Mn3Co5 [Pmm2] (+1.5% biaxial strain in the (001) plane) was studied in MEAM (force field), where its mean atomic volume equals 11.5 Å³/atom.
Within r2SCAN meta-GGA, Rh2Al3 [Fddd] is found to have a calculated bandgap energy of 0.00 eV.
In3Al2N2As3 [No. 44] was studied in PET-MAD-S 1.6+D3(BJ) (machine-learned potential), where its Hill-averaged shear modulus GH equals 39.92 GPa, its VRH Young's modulus equals 104.4 GPa, its νH equals 0.308, its estimated Vickers hardness (empirical correlation) equals 6.028 GPa, its longitudinal wave velocity of the polycrystalline aggregate equals 5.157 km s⁻¹ and its vt (polycrystal) equals 2.718 km s⁻¹.
HfVS4 [No. 12] was studied in r2SCAN+D3(BJ), where its mean atomic volume equals 19.9 Å³/atom.
ScCu2GeP [No. 107] was studied in DFT (PBEsol), where its density of states within about 0.2 eV of the Fermi energy equals 0.470 states/eV per atom.
An isolated sheet of VOCl (vanadium oxymonochloride) (in-plane strain: +4.8%, biaxial) was studied in r2SCAN meta-GGA, where its mean nearest-neighbor separation equals 2.149 angstrom, its thickness t measured between outermost atomic centres equals 4.977 angstrom, its shortest Cl nearest-neighbour distance equals 2.404 angstrom and its d_max from Cl to its first coordination shell equals 2.404 angstrom.
Ba2LaRuO6 [No. 148] was studied in TASK, where its net magnetization equals 0.30 μB per atom.
Within r2SCAN meta-GGA, CoNi3Cu2 [No. 164] is found to have a density of states within about 0.4 eV of the Fermi energy of 0.873 states/eV per atom, a DOS spin polarization near EF of -64.61 %, a Hill-averaged shear modulus GH of 83.57 GPa, a VRH Young's modulus of 219.5 GPa, an elastic tensor component C11 of 342.9 GPa and an elastic tensor component C12 of 143.6 GPa.
Within DFT-LDA, infinite-layer LaNiO2 (remark: doubtful) is found to have a net magnetization of 0.00 μB per atom.
Li4YSc3Te8 [No. 12] was studied in HISS+SOC, where its electron effective mass m* equals 0.40 m₀.
Sc6PSb5 [No. 12] was studied in r2SCAN meta-GGA, where its average distance from the Sb site to its 6 nearest neighbors equals 2.932 angstrom.
LaZnGeI [No. 166] was studied in PET-OMat-S+D3(BJ) (machine-learned potential), where its formation energy per atom equals -0.98 eV/atom.
Within MACE-MPA-0+D3(BJ) (machine-learned potential), Ba2LaBiO6 [No. 148] (remark: doubtful: the cell is unstable against strain in DFT) is found to have an elastic tensor component C44 of 32.24 GPa, a νH of 0.365, a longitudinal wave velocity of the polycrystalline aggregate of 4.678 km s⁻¹, a vt (polycrystal) of 2.160 km s⁻¹ and a ΘD (elastic) of 280.4 K.
TiHf2VO8 [No. 21] ((100)-plane biaxial strain: -1%) was studied in HSE06 hybrid DFT, where its maximum atom-resolved spin moment equals 0.874 μB.
Within PET-OMAD-S (machine-learned potential), Ag6AsPSe8 [No. 6] is found to have a formation energy per atom of -0.05 eV/atom.
LaIr2Al2 [No. 139] was studied in optB86b-vdW, where its density of states within about 0.2 eV of the Fermi energy equals 0.522 states/eV per atom.